Computed values

Task: estimate the r2SCAN result for a free-standing 0.68 nm thick (110) film of Ir (space group Fm-3m) (5 atomic layers, with 9.5 N atoms/nm² adsorbed in an ordered layer on the top face, 300 K, current along [001]) (remark: not checked against measurements; the adsorbed layer is unstable against desorbing as molecules; for the clean film: magnetic here, unlike the bulk, perhaps spuriously; for the clean film: functionals differ widely on its moments).
Answer: ratio to the clean film's ballistic conductance (along the same crystal direction) 0.722

Q: What does r2SCAN give for a self-supporting film (orientation (111), thickness 0.62 nm) of nickel disilicide (NiSi2) (space group Fm-3m) (6-atomic-layer slab, both surfaces Si-terminated, unrelaxed spacing of 0.78 Å to the subsurface Ni layer, ordered N adlayer (8 atoms/nm²) on the top surface, T = 300 K, transport along [10-1]) (remark: not checked against measurements; the adsorbed layer is unstable against desorbing as molecules; for the clean film: a slightly lower magnetic state may exist)?
A: The ratio to the clean film's ballistic conductance (along the same crystal direction) is 0.669.